crystal; system; functional; remark; solute binding energy relative to a substitutional site in bulk Ir, negative if bound [eV]
ruthenium at the Σ3 (111)[1-10] symmetric tilt grain boundary in fcc iridium; Ir substitutional site, 2.2 Å off the boundary plane, 1 solute/0.77 nm²; r2SCAN; this method missed its lab check; -0.03